| Crystal | Symmetry | System | Functional | Result |
|---|---|---|---|---|
| CoScZrO5 | Pbam, #55 | - | r2SCAN+U | crystal density 5.46 g/cc; decomposition energy (negative if stable) 113 meV/atom |
| CdBe2O3 | Pca2_1, #29 | - | PET-MAD, harmonic, on a structure that the potential relaxed and DFT didn't | lowest Γ-point optical phonon frequency from a machine-learned potential (negative if imaginary) 37 cm⁻¹; highest zone-centre mode wavenumber from an ML force field neglecting LO/TO splitting 1006 cm⁻¹; lowest phonon frequency at cell-doubling wavevectors from a machine-learning potential (negative if imaginary) 19 cm⁻¹; most negative phonon frequency (MLIP, 0 if no imaginary modes) 0 cm⁻¹; phonon ω_max (MLIP) 1020 cm⁻¹; average phonon frequency from a machine-learning interatomic potential 484 cm⁻¹ |
| Ba4Bi2O9 | P2_1/c, #14 | - | r2SCAN | V/N 17.4 A^3/atom |
| Bi2IrVTe6 | R3 | - | r2SCAN+rVV10 | net spin moment 0.20 μB/atom |
| CoPtIn | Cmcm, #63 | - | r2SCAN | compression modulus 145 GPa |
| Sn2SiO6 | Pnnm, #58 | - | r2SCAN+rVV10 | crystal density 6.34 g/cc; cohesive energy 5.38 eV/atom |
| W5Si2 | P4/nmm, #129 | - | r2SCAN | crystal density 15.61 g/cc; decomposition energy (negative if stable) 2 meV/atom; cohesive energy 7.16 eV/atom; DOS at the Fermi level 0.27 per eV per atom |
| Hg2CdI4 | I-42m | - | HSE06 | computed energy band gap 1.88 eV |
| NiSc3O6 | R3 | - | r2SCAN+U | crystal density 4.34 g/cc; decomposition energy (negative if stable) 110 meV/atom |
| MgZnNiPtS4 | P4_2mc, #105 | - | r2SCAN+rVV10 | net spin moment 0.00 μB/atom |
| MgSb5 | P-3m1 | - | r2SCAN+rVV10 | V/N 29.2 A^3/atom |
| Ba5PbNb2S10 | Fmm2 | double counting: fixed, bands: r2scan, kelvin: 600 | r2SCAN+DMFT at 600 K with a fixed double counting | share of the density of states projected onto magnetic ions at the poorer gap edge in dynamical mean-field theory (0 if there is no gap or a wide band sets it) 0.00 % |